DFT (PBEsol) run on substitutional Ga solute at the (221)[1-10] Σ9 symmetric tilt grain boundary of fcc Ag, one Ga atom per 0.51 nm² of boundary, pulled along its normal at 0 K with the lateral lattice held, 80-site bicrystal 5.8 Å across at its narrowest with boundaries 14 Å apart, strain counted from the clean bicrystal's length, tension positive (remark: not fully relaxed; a rearranged structure's, as it has already given way in part) finished: normal stress at 16.5% strain = 5.9 GPa, normal stress at 18% strain = 6.1 GPa
r²SCAN with semicore states run on amorphous In-Ga oxide (In:Ga = 1:1), O atom (bonded to 2 In and 2 Ga at 1.85 to 2.31 Å), defect-free, quenched sample 8 (remark: such values missed their lab check; a learned potential made the glass) finished: ¹⁷O QCC (C_Q) = -1.65 MHz
RPBE on rescaled r²SCAN geometries run on nickel monosilicide (NiSi) in Pnma, As_Si–C_Ni pair with C off-center, MnP type structure, 96-site supercell, 3.41 Å apart, on lattice sites 3.93 Å apart, sharing 1 host neighbour, C beside 4 Si and 1 Ni (remark: not checked against measurements; may include binding to the vacancy beside C; the interaction reaches far, so further shells and periodic images may matter) finished: E_b (positive if bound) = 0.107 eV
LAK on r²SCAN geometries run on amorphous oxide with a metal composition of In:Ga:Zn = 5:1:6, In atom (bonded to 6 O; 3.98 Å from the defect) at an O vacancy (charge 0; the missing O was bonded to 4 Zn; nearest metals Zn at 1.6 Å, Zn at 1.6 Å, Zn at 1.7 Å, Zn at 2.1 Å and Ga at 3.5 Å) (remark: such values missed their lab check, which had only other elements; a learned potential made the glass) finished: quadrupole coupling constant C_Q of ¹¹⁵In = 224 MHz
HSE06 ΔSCF on r²SCAN geometries run on α-Al2O3 in R-3c, Re on Al's site, charge +4, atom: O with 1 Re at 1.82 Å and 3 Al at 1.96 to 2.21 Å, 1.8 Å from the defect (remark: such values missed their lab check; less sure, as charge may have moved towards the hole) finished: O 1s core-electron binding energy shift (ΔCEBE) relative to the pristine lattice = 3.01 eV
r²SCAN with half a core hole run on amorphous Ga-Zn-O with Ga:Zn = 1:2, random O atom, defect-free (remark: such values missed their lab check; a learned potential made the glass) finished: mean O K-edge absorption onset over 56 sites (cross-section threshold 0.25 Mb, 1 eV broadening, calibrated to the measured ZnO peak) = 532.42 eV, lowest O K-edge XAS onset energy among 56 sites (at a cross section of 0.25 Mb, broadened by 1 eV, aligned to the experimental ZnO peak) = 531.37 eV, photon energy at which the O K-edge absorption cross-section rises to 0.25 Mb (highest of 56 sites, 1 eV broadening, calibrated on the experimental ZnO peak) = 533.28 eV, 1σ spread in the O K-edge onset energy across 56 sites = 0.39 eV, average O K-edge XAS onset for the 12 atoms with 2 Ga and 1 Zn nearest neighbors (σ_abs = 0.25 Mb, 1 eV broadening, calibrated against the measured peak of ZnO) = 532.68 eV, average O K-edge XAS onset for the 5 atoms with 2 Ga and 2 Zn nearest neighbors (σ_abs = 0.25 Mb, 1 eV broadening, calibrated against the measured peak of ZnO) = 532.65 eV
r²SCAN+rVV10 run on β-Si3N4(0001) with 6.0 NH2 and 6.0 NH per nm², band of the antisymmetric Si-C stretch of CH3 bonded to Si (mixed with the rock of CH3 bonded to Si; 2 modes per cell) at the reacting site after the step N-H* + SiMe3Cl → N-SiMe3* + HCl, 1.5 nm² cell (remark: such values missed their lab check in r2SCAN+rVV10; the product may have lower forms; less sure, as it couples to atoms that were held) finished: intensity-weighted harmonic frequency ΣI_iω_i/ΣI_i = 687 cm-1, harmonic band position after H → D exchange = 556 cm-1
r²SCAN + T-matrix run on beta-silicon carbide, point defect Er_Si, neutral, 1 unpaired electron (remark: not checked against measurements; leaves out scattering by the defect's spin or reorientation) finished: lowest resonant phonon-scattering frequency, sharp or broad, from the scattering phase shifts = 2.7 THz
r2SCAN meta-GGA run on amorphous oxide with a metal composition of In:Ga:Zn = 3:2:1, O atom (bonded to 3 In and 1 Ga; 2.59 Å from the defect) at interstitial H (charge -1; as a hydroxyl; nearest metals In at 2.6 Å, Ga at 2.6 Å, In at 2.6 Å, In at 2.6 Å and Ga at 2.9 Å) (remark: not checked against measurements; a learned potential made the glass; it may ionize in a larger cell; metals trap two of the electrons, and in HSE06 such forms are almost never as stable as charge +1; without the cell's charged background, about 0.2 eV higher per unit of positive charge; with the core hole its sign may differ) finished: initial-state oxygen 1s core-electron binding energy minus its mean value in the film without defects = -0.31 eV, initial-state oxygen 1s core-electron binding energy minus that of the same atom without the defect = 0.12 eV
RPBE//rev-vdW-DF2 run on adsorption system SiH2OC(CH3)(CHC(CH3)(O)) on rhodium (100) (remark: the same calculation in rev-vdW-DF2 missed its lab check; some starts fell apart, so it may be short-lived) finished: formation energy relative to CH4(g), H2O(g), SiH4(g) and H2(g) = 5.11 eV
HSE06 hybrid DFT run on In vacancy near where Al2O3 meets the cation-terminated (001) face of In0.5Ga0.5As, 3.3 Å into the In0.5Ga0.5As from interface 2, the lower cation-terminated (001) face of In0.5Ga0.5As against Al2O3, at a site bonded to 4 As (remark: one site in one model; the defect moves or rebonds away from this site) finished: M_tot (spin) for charge state -1 = 0.00 Bohr magnetons, shortest distance between As atoms on opposite sides of the vacancy, charge state -1 = 3.82 Å
r2SCAN meta-GGA run on amorphous oxide with a metal composition of In:Ga:Zn = 3:1:1, O atom (bonded to 2 In, 1 Ga and 1 Zn; 3.11 Å from the defect) at an O vacancy (charge 0; the missing O was bonded to 2 In and 2 Zn; nearest metals Zn at 1.4 Å, Zn at 1.5 Å, In at 2.4 Å, In at 2.6 Å and Zn at 3.6 Å) (remark: such values missed their lab check; a learned potential made the glass) finished: ¹⁷O QCC (C_Q) = 2.85 MHz, electric field gradient asymmetry parameter = 0.33
B2GP-PLYP-D3(BJ)//ωB97X-D3(BJ) run on gaseous MnCp(CO)(SMe2), name: carbonyl(cyclopentadienyl)(dimethyl sulfide)manganese (remark: not checked against measurements; a ground state's spin is unsure; spin-contaminated) finished: anion VDE (anion is a weakly bound complex of fragments) = 1.00 eV
PBEsol on HSE06 geometries run on hexagonal lanthanum(III) oxide, point defect Fe_La, charge +3, spin 2, about C1 symmetry, nucleus: O with 1 Fe at 1.71 Å and 3 La at 2.47 to 2.50 Å, 1.71 Å from the atom with the most spin (remark: this charge is never the stable one; a lower, rearranged state exists; not a gapped ground state in this method) finished: a_iso(¹⁷O) = -3.08 MHz, axial component of the ¹⁷O hyperfine tensor, (A∥ − A_iso)/2 = 4.65 MHz, oxygen-17 quadrupole coupling constant (QCC) = -6.97 MHz, atomic spin population (Voronoi partitioning) = 0.117 electrons
G0W0@ωB97X-D3(BJ)//ωB97X-D3(BJ) run on gaseous GeMe3(NCO), name: (isocyanato)trimethylgermane finished: ionization energy of occupied level 1, counted from the highest, degenerate levels grouped = 10.4 eV, ionization energy of occupied level 2, counted from the highest, degenerate levels grouped = 11.6 eV, ionization energy of occupied level 3, counted from the highest, degenerate levels grouped = 13.9 eV, ionization energy of occupied level 4, counted from the highest, degenerate levels grouped = 14.3 eV, ionization energy of occupied level 5, counted from the highest, degenerate levels grouped = 14.8 eV, ionization energy of occupied level 6, counted from the highest, degenerate levels grouped = 15.2 eV
r²SCAN+rVV10 run on amorphous phase of La2Si2O7, reaction Si-O + HBr → Si-Br + H-O of one molecule with one Si-O bond, at one 1.66 Å bond picked as typical, with the attacked Si bonded to 4 O, and the leaving O to 2 Si at an angle of 118° to the bond, with the molecule beside it, before it reacts (remark: a learned potential made the glass; other bonds change too) finished: net Bader charge of the silicon atom under attack = 3.22 e, net Bader charge on the departing O = -1.65 e, q_Bader(Br of the molecule) = -0.13 e, net atomic charge of the transferred H from Bader analysis = 0.16 e